DFT results

* CH3I adsorbed on Al-terminated NiAl(100): RPBE//rev-vdW-DF2 (remark: the same calculation in rev-vdW-DF2 missed its lab check on binding energies) ΔG_ads (harmonic approximation, 200 °C, 10 Pa) 0.87 eV, ΔG_ads (harmonic approximation, 300 °C, 10 Pa) 1.08 eV, ΔG_ads (harmonic approximation, 400 °C, 10 Pa) 1.29 eV